1. ordered ZnSe0.5S0.5 (R3m), Zn 2p core level, reference: zinc, in space group 194: DFT-r2SCAN BE relative to the VBM 1021.25 eV, XPS chemical shift -0.55 eV, initial-state contribution to the binding energy shift -1.74 eV, final-state relaxation component of ΔBE 1.18 eV
2. Cu2ZnSiSe4 (Pmn21), Zn 2p3/2 core level: DFT-HSE06 BE relative to the VBM 1019.08 eV
3. Li1 O8 Ta3 (C2/c), O 1s core level: DFT-HSE06 BE relative to the VBM 526.49 eV
4. Ge4TeSe3 (R3m), Te 3d5/2 core level: DFT-HSE06 BE relative to the VBM 569.74 eV
5. O6 Ru2 Sr1 (P-31m), O 1s core level: DFT-HSE06 BE relative to the VBM 527.05 eV
6. CuAu-ordered GaAs0.5P0.5, As 3d core level, reference: arsenic, in space group 166: DFT-r2SCAN BE relative to the VBM 40.36 eV, XPS chemical shift -1.34 eV, initial-state contribution to the binding energy shift -1.69 eV, final-state relaxation component of ΔBE 0.34 eV
7. LaLuO3 (Pnma), O 1s core level, reference: IrO2, in space group 136: DFT-r2SCAN BE relative to the VBM 527.75 eV, XPS chemical shift -2.25 eV, initial-state contribution to the binding energy shift -3.69 eV, final-state relaxation component of ΔBE 1.44 eV
8. ordered Hf0.5Zr0.5O2 (P2_1), O 1s core level: DFT-HSE06 BE relative to the VBM 526.54 eV
9. Ba1 Ca2 Mg1 O8 Si2 (P-3), Mg 2p3/2 core level: DFT-HSE06 BE relative to the VBM 47.01 eV
10. ordered Mg0.5Cd0.5Te (R3m), Mg 2p3/2 core level: DFT-HSE06 BE relative to the VBM 49.64 eV
11. chalcopyrite-type CuPN2, N 1s core level: DFT-HSE06 BE relative to the VBM 396.75 eV
12. ordered AlSb0.5As0.5 (P-4m2), Sb 3d core level, reference: antimony, in space group 166: DFT-r2SCAN BE relative to the VBM 527.17 eV, XPS chemical shift -1.03 eV, initial-state contribution to the binding energy shift -1.65 eV, final-state relaxation component of ΔBE 0.62 eV
13. Cd1 Cu2 Ge1 S2 Se2 (C2), Ge 3d5/2 core level: DFT-HSE06 BE relative to the VBM 29.93 eV
14. crednerite CuMnO2, O 1s core level: DFT-HSE06 BE relative to the VBM 528.49 eV
15. pyroxene-type BiGaO3, O 1s core level, reference: IrO2, in space group 136: DFT-r2SCAN BE relative to the VBM 528.60 eV, XPS chemical shift -1.40 eV, initial-state contribution to the binding energy shift -2.67 eV, final-state relaxation component of ΔBE 1.27 eV
16. Nb2 O6 Sr1 (C2/m), O 1s core level, reference: IrO2, in space group 136: DFT-r2SCAN BE relative to the VBM 527.67 eV, XPS chemical shift -2.33 eV, initial-state contribution to the binding energy shift -3.78 eV, final-state relaxation component of ΔBE 1.45 eV